Calculated properties

Compound	Symmetry	System	Functional	Remark	Result
a free-standing (001) film of 6 cation layers cut from monoclinic (P21/c) Hf0.5Zr0.5O2	-	Hf and Zr in alternate planes, 2×1 cell, bare, doped with 2 In for Hf and 1 O vacancy per 53 Å² cell, dopants in the second cation layer at the face with the lower vacuum level before doping	one-shot HSE06 on r2SCAN+rVV10 orbitals and geometries	not checked against measurements; includes a lasting rearrangement of the host; the k-mesh can miss a band edge	ionisation energy at the face with the higher vacuum level before doping 8.78 eV; ionisation energy at the face with the lower vacuum level before doping 8.66 eV; electron affinity at the face with the higher vacuum level before doping 4.05 eV; χ, face with the lower vacuum level pre-doping 3.93 eV; computed energy gap (counting any surface states) 4.7 eV
B on Si's site with added H near the interface of HfO2 on Si(001)	-	0.0 Å into the amorphous HfO2 from interface 1, the upper (001) face of Si against HfO2	HSE06	one site in one model; a metastable level; the passivant doesn't stay bonded at the defect; this method missed its lab check	(-1/-2) charge transition level above the Si VBM 0.34 eV
AlN(0001), with three F for every four top Al atoms	-	surface Al atom (bonded to 3 N; 1.8 Å below the adsorbate-free surface's top heavy atom) beside intact adsorbed EtSH, coverage 1.00 per nm²	r2SCAN ΔSCF on r2SCAN+rVV10 geometries	its lab check passed, but had no case like this; the slab has an unscreened polarization field; the slab's own field lowers the top's lines by roughly 0.55 eV against the substrate's; a bond of the surface opens	aluminum 2p3/2 core-electron binding energy shift (ΔCEBE) from the same level in the substrate 0.74 eV; initial-state contribution to the substrate-referenced aluminum 2p3/2 binding-energy shift 0.63 eV
interstitial H in amorphous InGaZnO4 (cooled at 270 K/ps)	-	mean over samples, Fermi level at the conduction band minimum, against ½H2	HSE06 (relaxed in HSE06)	a learned potential made the glass; the activation energy is too high, to judge by measurements	ΔEf(min) + ΔEm(long-range) for charge state +1 0.25 eV
W5Si3	I4/mcm	W5Si3-type, (110)[001] shear, other stress components relaxed	r2SCAN	-	Cauchy shear stress τ under 1.4% shear deformation 1.60 GPa; Cauchy shear stress τ under 3.5% shear deformation 3.99 GPa; Cauchy shear stress τ under 7% shear deformation 7.77 GPa; Cauchy shear stress τ under 10.5% shear deformation 11.1 GPa; Cauchy shear stress τ under 14% shear deformation 13.7 GPa; Cauchy shear stress τ under 17.5% shear deformation 14.6 GPa
Al7GaN8	Cm	Au_i defect, alloy with ordered site occupancies	r2SCAN with HSE06 band edges	a lower state may be missing; not converged with the cell's size; spin-orbit coupling matters here, and is left out; less sure for a partly filled d or f shell; a charge may not be stable; the host's gap may be too narrow	(+/0) charge transition level above the VBM 4.34 eV; (+/0) charge transition level below the CBM 0.89 eV; (0/-) charge transition level above the VBM 4.34 eV; (0/-) charge transition level below the CBM 0.89 eV
reaction Cu(hfac)(cod)* → Cu(hfac)* + cod* on Al-terminated θ-CuAl2(001) precovered with 1.6 hfac per nm²	-	1.83 nm² cell, cod: 1,5-cyclooctadiene, hfac: hexafluoroacetylacetonate	harmonic transition-state theory on rev-vdW-DF2	this method missed its lab check on clean surfaces' barriers; the barrier may be far too high, as the path may not begin at the reactant's lowest pose; the surface itself rearranges; the layer rearranges into a higher form than its reference, and a lower one may exist; may be too fast, as any rise to the separated fragments isn't counted; further bonds break past the saddle	common logarithm of the reaction probability per surface collision from the gas phase at 300 °C, layer blocking not included 0.0
β-Ga2O3	C2/m	In on Ga's site next to Zn on Ga's site, charge -1, on the Ga site with 6 O at 1.94 to 2.07 Å	r2SCAN	such values missed their lab check	initial-state ΔBE(O 1s) vs. defect-free crystal (single atom at r = 3.2 Å from defect center) -0.79 eV; initial-state ΔBE(O 1s) vs. defect-free crystal (single atom at r = 3.3 Å from defect center) -0.82 eV; initial-state O 1s BE shift vs. the perfect crystal (avg. of 2 atoms, 3.4 Å from defect center) -0.44 eV
a-In-Al-O (In:Al = 2:1) containing an H_i defect	-	averaged across sites	HSE06 + transition-state theory with r2SCAN prefactors	a learned potential made the glass; not checked against measurements	base-10 logarithm of the transition-state-theory rate (per second) of the lowest-barrier proton migration step to another O, q = +1, 100 °C 4.2; base-10 logarithm of the transition-state-theory rate (per second) of the lowest-barrier proton migration step to another O, q = +1, 250 °C 6.6; base-10 logarithm of the transition-state-theory rate (per second) of the lowest-barrier proton migration step to another O, q = +1, 400 °C 7.9
a-In–Ga–Zn–O with cation ratio In:Ga:Zn = 1:2:1	-	O atom (neighbours In at 2.10 Å (which has 5 O), In at 2.14 Å (6 O), In at 2.19 Å (6 O), In at 2.23 Å (6 O)), defect-free, melt-quenched sample 5, broadened by 1 eV, energy scale aligned to the experimental peak of ZnO	r2SCAN with half a core hole	such values missed their lab check; a learned potential made the glass	O K-edge absorption threshold (taken at a cross-section of 0.25 Mb) 531.70 eV; intensity-weighted mean energy of the O K-edge absorption (528–548 eV) 538.40 eV; location of the 1st of 3 maxima in the O K-edge absorption cross-section 533.8 eV; hν at the 2nd of 3 O K-edge absorption maxima 535.6 eV; energy of the 3rd of 3 peaks in the O K-edge XAS spectrum 539.5 eV
amorphous indium gallium oxide with an atomic In:Ga ratio of 1:1	-	In atom (bonded to 4 O; to 5 O without the defect; 2.68 Å from the defect) at an O vacancy (charge +2; the missing O was bonded to 2 In and 1 Ga; nearest metals In at 2.1 Å, In at 2.7 Å, Ga at 3.0 Å, Ga at 3.0 Å and Ga at 3.2 Å)	r2SCAN	not checked against measurements; a learned potential made the glass; includes a lasting rearrangement of the glass; without the cell's charged background, about 0.2 eV higher per unit of positive charge; with the core hole its sign may differ	initial-state In 1s binding energy relative to the average for indium in the defect-free film 0.22 eV; In 1s binding energy shift in the initial-state approximation, relative to the same atom without the defect -0.14 eV
the reaction SiClCH3* → CH3* + SiCl* on Ni/Si-terminated NiSi(010) (axes b < a < c)	-	-	harmonic transition-state theory on RPBE//rev-vdW-DF2	-	base-10 logarithm of the forward reaction rate constant in s⁻¹ at 200 °C 4.3; base-10 logarithm of the forward reaction rate constant in s⁻¹ at 300 °C 5.7; base-10 logarithm of the forward reaction rate constant in s⁻¹ at 400 °C 6.7; log10 of the reverse reaction rate per site in s⁻¹ at unit coverages and 300 °C 2.9
bare Ir(111)	-	ordered monolayer of the phosphonic acid C7H9O3P (R-PO(OH)2 → RPO3H* + ½ H2, R = benzyl), 4.49 molecules per nm², 2 per cell	BEEF-vdW on rev-vdW-DF2 geometries	not checked against measurements; a thicker slab probably binds a little more strongly	reaction energy per molecule relative to the uncoated surface and gas-phase molecules (negative = favorable) -0.68 eV
4H-SiC	-	nearest-neighbor Ga_Si–V_Si pair, hh configuration (hexagonal Si site + hexagonal Si site), total magnetic moment 2 μB for q = -1 and 3 μB for q = -2	HSE06	the same atoms are lower as another defect; the spin is unsure; may be a broken-symmetry spin state; the pair isn't bound at some charges; such barriers missed their lab check, and real ones can be far lower	classical barrier for electron capture at charge state -1 (configuration-coordinate diagram) 1.53 eV; Eb (Marcus), electron capture, q = -1 1.49 eV; hole capture barrier from Marcus theory (initial charge state -2) 2.49 eV
a-In–Ga–Zn–O with cation ratio In:Ga:Zn = 1:1:2	-	O atom (neighbours Ga at 1.83 Å (which has 3 O), Zn at 1.95 Å (4 O), Zn at 2.09 Å (4 O), In at 2.39 Å (5 O); 2.63 Å from the defect) at an O vacancy with one H 4.0 Å away (charge 0; as H on metal; the missing O was bonded to 2 In and 2 Zn; the metals nearest to the vacant site are Ga at 1.8 Å, In at 2.0 Å, Zn at 2.1 Å, Zn at 2.8 Å and Zn at 3.3 Å)	HSE06 on r2SCAN geometries	a learned potential made the glass; this form is never the stable one in HSE06	spin-up minus spin-down s-electron count in the atomic PAW sphere 0.009 electrons; p contribution to the atom's net spin in its projector augmented-wave (PAW) sphere 0.098 electrons
Si vacancy near the SiO2/4H-SiC(1-100) interface	-	1.9 Å into the 4H-SiC from interface 1, at a site bonded to 4 C, Fermi level at the VBM of 4H-SiC, against Si	HISS	one site in one model; the defect moves or rebonds away from this site; its rebonding leaves an atom further out short of a bond; not checked against measurements	formation energy, charge state +2 3.82 eV; formation energy, charge state +1 5.11 eV
the reaction N2O* → NO* + N* on Mo(110) precovered with 1.8 CH2CHCHCH2 per nm²	-	1.12 nm² cell	rev-vdW-DF2	this method missed its lab check on clean surfaces' barriers; the layer rearranges into a lower form than its reference; the layer has a lower arrangement that the search missed; the layer rearranges into a higher form than its reference, and a lower one may exist	reverse activation barrier from the separately adsorbed products 2.72 eV
otherwise clean GaAs(001) c(4×4)α	-	reaction AsH2C(CH3)3(g) + Cl* → AsHC(CH3)3* + HCl(g) (exchange with a surface group; the molecule's H atom bonds to the surface group's Cl atom, and the rest of the molecule stays on the surface) at a surface Ga atom, H on a neighbouring As, middle dimer of its block, 1.28 nm² cell	HSE06-D3(BJ)//r2SCAN+rVV10	not checked against measurements	energy of adsorption before reaction, with negative values for bound states -1.32 eV; energy change on going from the separated reactants to the separated products 0.11 eV
sinoite (Si2N2O)	-	nearest-neighbor N_O–H_i pair, lowest-energy configuration for each charge state	HSEsol	the supercell may bias an open shell's anisotropy; not checked against measurements	slope of defect formation energy vs. (001) biaxial tensile strain, charge state +1, Fermi level at VBM 28 meV/%; formation energy strain slope, uniaxial tension ∥ [100], q = +1, EF − E_VBM = 0 19 meV/%
dissociation of adsorbed SiCl2F into adsorbed SiCl2 and F on Mo/Si-terminated tetragonal MoSi2(110)	-	-	optB88-vdW//rev-vdW-DF2	not checked against measurements	ΔEr (each adsorbed species calculated separately) 0.55 eV
gas-phase ligand exchange Ru(acac)2(CO)2 + BH3 → RuH(acac)(CO)2 + BH2OC(CH3)(CHC(CH3)(O))	-	acac: acetylacetonate	transition-state theory with Eckart tunneling on ωB97M-V//ωB97X-D3(BJ) (ωB97X-V for some structures)	not checked against measurements; overstated, as the saddle lies below the reactants	log10 of the ratio of reaction rate to collision rate at 100 °C in the high-pressure limit -2.6; log10 of the ratio of reaction rate to collision rate at 200 °C in the high-pressure limit -3.0; log10 of the ratio of reaction rate to collision rate at 300 °C in the high-pressure limit -3.3; log10 of the ratio of reaction rate to collision rate at 400 °C in the high-pressure limit -3.5
alpha-quartz SiO2	-	nearest-neighbor C_O–P_Si pair, net spin moment: 1 μB for charge 0, 0 μB for charge -1	HISS	this method missed its lab check	(0/-) charge transition level above the VBM 5.92 eV; (0/-) charge transition level below the CBM 3.06 eV
o-HfO2	Pca2_1	nearest-neighbor Ti_Hf–H_i pair, charge 0, spin 1/2, about C1 symmetry, nucleus: Hf with 7 O at 2.05 to 2.30 Å, 3.37 Å from the atom with the most spin	r2SCAN on HSE06 geometries	the electron may be partly the host's own	integrated spin magnetization in the atom's Voronoi volume 0.003 electrons
amorphous gallium zinc oxide with an atomic Ga:Zn ratio of 1:1	-	Ga atom (bonded to 4 O; 2.41 Å from the defect) at interstitial H (charge +1; as a hydroxyl; nearest metals Ga at 2.4 Å, Zn at 2.4 Å, Ga at 3.0 Å, Zn at 3.1 Å and Zn at 3.5 Å)	HSE06 on r2SCAN geometries	such values missed their lab check; a learned potential made the glass; the sign means little, as η is near 1	C_Q(⁷¹Ga) 17.1 MHz